Calculated properties

formula & symmetry & case & method & result \\
\hline
trigonal CoAg4Cu3 & P3m1, trigonal & +1.5% biaxial strain in the (10-10) plane, other dimensions held & DFT-r2SCAN & magnetic moment 0.24 μ_B/atom \\
rhombohedral SrInB2O6 & R-3, rhombohedral & - & MACE-MPA-0 (machine-learned potential) & minimum optical phonon frequency ω_min at the Γ point (imaginary modes negative) 91.73 cm-1 \\
hexagonal Ag12Al5Sn & P-62m, hexagonal & - & GAM & formation energy from the elements 0.05 eV atom⁻¹ \\
Fe2Co2Sn & R-3m & - & DFT (LDA) & DOS within ~0.2 eV of EF 0.928 states/eV per atom; spin polarization near the Fermi level -54.83 %; G_VRH 67.49 GPa; E_Hill 182.5 GPa; second-order elastic constant C11 343.6 GPa; second-order elastic constant C12 158.3 GPa \\
monoclinic VPtGe & P2_1/m, monoclinic & - & DFT-HSE06 & volume per atom 14.3 Å³/atom \\
α-N & Pa-3, cubic & started as Pa-3 & PET-MAD-S 1.6+D3(BJ) (machine-learned potential) & volume per atom 21.6 Å³/atom \\
UNi2B2C & I4/mmm & +2.25% uniaxial strain along [110], other dimensions held & DFT-PBEsol & mean distance to the closest neighbouring atom 1.850 angstrom; shortest bond length from Ni to its first coordination sphere 2.063 angstrom; maximum first-shell Ni–neighbour separation r_max 2.063 angstrom \\
trigonal Co5Pd4Ni & P3m1, trigonal & - & DFT-r2SCAN & magnetic moment 1.16 μ_B/atom \\
Nb2Pt7 & C2/m & - & DFT-r2SCAN & ρ 17.63 g/cc; mean distance to the closest neighbouring atom 2.593 angstrom; a-axis length 4.969 angstrom; cell parameter along the b axis 9.320 angstrom; unit cell dimension c 6.780 angstrom; ∠(a, c) of the conventional cell 111.5 deg \\
orthorhombic Nb4Ir3Rh & Pmmm, orthorhombic & - & rev-vdW-DF2 & theoretical band gap 0.00 eV \\
monoclinic LaFeIrSi2 & C2, monoclinic & - & PET-OMat-S (machine-learned potential) & formation energy from the elements -0.85 eV atom⁻¹ \\
rhombohedral CsLaSTe & R3m, rhombohedral & -1.2% biaxial strain in the (0001) plane & DFT-HSE06 & theoretical band gap 2.22 eV \\